Calculated properties

According to AM05, Ca4TeSe3 (space group R-3m) (on the lattice of Sr4TeSe3) has a theoretical band gap of 1.84 eV.

According to HSE06, SrLaCuGa (space group #216) has a theoretical band gap of 0.00 eV.